Computed values

## β-phase Si3N4(0001) bearing NH2 and NH at 6.0 and 6.0 per nm², after addition of HCl at 5.3 per nm², one impact of a neutral 50 eV Ar atom, vertical incidence, aimed 0.1 Å from the highest Si, line passing 1.22 Å from an H at z = +4.1 Å and 0.33 Å from an H at z = +3.1 Å (z up from the top), slab 0 K
r²SCAN molecular dynamics results
remark: the total energy wasn't well conserved; one trajectory, not a mean
maximum recoil energy Er,max of Si slab atoms: 1.42 eV
maximum recoil energy Er,max of N slab atoms: 18.32 eV
maximum recoil energy Er,max of H slab atoms: 4.28 eV
maximum recoil energy Er,max of Cl slab atoms: 4.29 eV